When Cu on Mg's site in MgO (Fm-3m) (charge -1, atom: Mg with 6 O at 2.00 to 2.11 Å, 4.2 Å from the defect) is calculated with r2SCAN ΔSCF (remark: such values missed their lab check, which had only other elements; the frozen core may make Mg's shifts 10 to 20% too large), the core-level Mg 2p binding-energy shift (relative to the perfect crystal) is -0.56 eV, the initial-state part of the Mg 2p shift (relative to the perfect crystal) is -0.50 eV and the final-state (screening) part of the Mg 2p shift (relative to the perfect crystal) is -0.06 eV. When a Ge-on-Al substitution neighboring a Mg-on-Al substitution in corundum (Al2O3) (charge 0, atom: Mg with 6 O at 1.93 to 2.13 Å, part of the defect) is calculated with PBEsol ΔSCF on r2SCAN geometries (remark: such values missed their lab check, which had only other elements; the frozen core may make Mg's shifts 10 to 20% too large), the core-level Mg 2p binding-energy shift (relative to Mg on Al's site at charge -1) is 0.57 eV. We ran r2SCAN ΔSCF on a Mg-on-Ti substitution neighboring a Nb-on-Ti substitution in tetragonal SrTiO3 (charge -1, atom: Mg with 6 O at 2.01 to 2.03 Å, part of the defect) (remark: such values missed their lab check, which had only other elements; the frozen core may make Mg's shifts 10 to 20% too large) and found that its core-level Mg 2p binding-energy shift (relative to Mg on Ti's site at charge -2) is -0.01 eV, its initial-state part of the Mg 2p shift (relative to Mg on Ti's site at charge -2) is -0.02 eV and its final-state (screening) part of the Mg 2p shift (relative to Mg on Ti's site at charge -2) is 0.01 eV.